Simulation summary

Rb3AgSn2Cl9 in No. 164 | r²SCAN+rVV10 | mean atomic volume 30 Å³ per atom